{"compound": "CsCa4P2As", "space_group": "P4/mmm", "method": "HSE06", "calculated min. direct gap [eV]": 1.511, "direction-averaged hole mass m_h (harmonic mean) [mₑ]": 0.594, "elastic stiffness coefficient c11 [GPa]": 58.69, "elastic stiffness coefficient c12 [GPa]": 12.62, "elastic stiffness coefficient c13 [GPa]": 3.68, "elastic stiffness coefficient c33 [GPa]": 24.61}
{"compound": "Mg2Cd4S3Se3", "space_group": "P3m1, #156", "system": "at 4.5 GPa", "method": "r2SCAN", "calculated min. direct gap [eV]": 1.716}